At the Meep, on r²SCAN with the gap of HSE06 level, zinc-blende CdTe (F-43m) shows a dense-line contrast of the mask of 96.6 % and a mask ΔBF between two pitches of 5.5 nm. At the Meep, on r²SCAN level, T′-La2CuO4 (I4/mmm) shows a dense-line contrast of the mask of 100 % and a mask ΔBF between two pitches of 14.4 nm. According to Meep, on r²SCAN, Mn1 Pt8 (No. 139) has a dense-line contrast of the mask of 97.0 % and a mask ΔBF between two pitches of 7.8 nm.